Simulation summary

We ran DFT (PBEsol) on the SrAg4Sb2(10-10) surface (R-3m) (film 6.8 angstroms in thickness) (remark: doubtful) and found that its DOS within ~0.2 eV of E_F is 0.490 states/eV per atom. When the (100) surface of FeNi6 (C2/m) (12.4 Å film) is calculated with DFT (PBE), the DOS within ~0.2 eV of E_F is 1.345 states/eV per atom, the spin polarization near the Fermi level is -74.82 % and the maximum local spin moment is 2.743 Bohr magnetons. We ran r2SCAN meta-GGA on the AgCuSn(001) surface (I4/mmm) (film 12.6 angstroms in thickness) and found that its DOS within ~0.2 eV of E_F is 0.308 states/eV per atom. We ran DFT-LDA on the (100) surface of Nb2AsP (Imm2) (5.0 Å film) and found that its DOS within ~0.2 eV of E_F is 0.802 states/eV per atom. We ran r²SCAN+D3(BJ) on a sheet of O1-CoO2 (P-3m1) (3 layers) and found that its DOS within ~0.2 eV of E_F is 0.656 states/eV per atom, its spin polarization near the Fermi level is -97.32 % and its maximum local spin moment is 0.717 Bohr magnetons. We ran DFT (PBE) on the Ta4WC5(100) surface (I4/m) (film 14.1 angstroms in thickness) and found that its DOS within ~0.2 eV of E_F is 0.347 states/eV per atom. When a sheet of VCrP2Se8 (C2) (2 layers) is calculated with DFT-LDA, the DOS within ~0.2 eV of E_F is 0.522 states/eV per atom, the spin polarization near the Fermi level is 75.03 % and the maximum local spin moment is 3.038 Bohr magnetons. We ran DFT (PBEsol) on Ba2BiSb2 (Immm) and found that its DOS within ~0.2 eV of E_F is 0.438 states/eV per atom. When the LiAg(001) surface (I4_1/amd) (film 4.5 angstroms in thickness) is calculated with PBEsol+D3 (remark: doubtful), the DOS within ~0.2 eV of E_F is 0.365 states/eV per atom. When a (11-20)-oriented slab of Al4P2S3 (~8 Å thick, indexed on the ordered crystal's axes) is calculated with r²SCAN+D3(BJ) (remark: doubtful), the DOS within ~0.2 eV of E_F is 0.493 states/eV per atom. We ran PW91 on the MgCuO2(001) surface (I4_1/amd) (film 6.8 angstroms in thickness) and found that its DOS within ~0.2 eV of E_F is 0.354 states/eV per atom. We ran DFT (PBEsol) on TiNbRu2 (P4/mmm) and found that its DOS within ~0.2 eV of E_F is 0.753 states/eV per atom and its mean Fermi velocity ⟨v_F⟩ is 3.533 10⁵ m/s. When the Rb2OsBr6(111) surface (Fm-3m) (film 6.0 angstroms in thickness) is calculated with WC, the DOS within ~0.2 eV of E_F is 0.612 states/eV per atom, the spin polarization near the Fermi level is -99.69 % and the maximum local spin moment is 1.306 Bohr magnetons. When a sheet of TiVTe4 (P2/m) (1 layer) is calculated with DFT-LDA, the DOS within ~0.2 eV of E_F is 0.655 states/eV per atom, the spin polarization near the Fermi level is 31.39 % and the maximum local spin moment is 0.994 Bohr magnetons. When the CoPdSi2(001) surface (P2_1) (film 4.6 angstroms in thickness) is calculated with DFT (PBEsol), the DOS within ~0.2 eV of E_F is 0.519 states/eV per atom. When a (111)-oriented slab of Fe3Pt (about 9 Å thick, with nickel in place of the outermost iron) is calculated with PW91, the DOS within ~0.2 eV of E_F is 0.999 states/eV per atom and the maximum local spin moment is 2.875 Bohr magnetons.